Compound	Space group	System	Functional	Isomeric shift of Sn referred to CaSnO3 or SnO2 [mm/s]	Mössbauer quadrupole splitting of tin [mm/s]	V_zz at the Sn nucleus [×10²¹ V/m²]	(V_xx − V_yy)/V_zz at the Sn site
GaCrSnO6	P42nm	119Sn Mössbauer spectrum	DFT (r2SCAN)	0.14	-0.52	6.12	0.35
In3SnBi	C2/m	119Sn Mössbauer spectroscopy	r²SCAN+rVV10	2.48	0.10	-1.08	0.71
CaSnO3	R-3	119Sn Mössbauer spectroscopy	DFT (r2SCAN)	0.19	-0.26	3.14	0.00
SmNi4Sn2	I4/mcm	119Sn Mössbauer spectrum	DFT (r2SCAN)	1.43	-0.83	9.94	0.26
In3SnTe4	I4/mmm	119Sn Mössbauer spectroscopy	r²SCAN+rVV10	3.35	0.09	-1.10	0.00
TiNb5Sn2	P-4m2	119Sn Mössbauer spectroscopy	DFT (r2SCAN)	1.41	-0.10	1.16	0.22